crystal & symmetry & measured & functional & formation energy [eV atom⁻¹] \\
\hline
alpha-BeH2 & Ibam & BeH2 (phase not stated): formation enthalpy = -4.6 kcal/mol (298.15 K) & DFT-r2SCAN & -0.09 \\